DFT results

HSE06 run on 4H-SiC [#186], silicon-site cadmium (Cd(Si)), 4H polytype, charge +1, spin 3/2, on the hexagonal site of Si, about C3v symmetry, nucleus: Cd with 4 C at 2.17 to 2.18 Å, part of the defect, 2.17 Å from the atom with the most spin (remark: the isotropic part lacks core polarization) finished: principal ¹¹¹Cd hyperfine value (smallest in size) = 368 MHz, principal ¹¹¹Cd hyperfine value (middle in size) = 370 MHz, principal ¹¹¹Cd hyperfine value (largest in size) = 370 MHz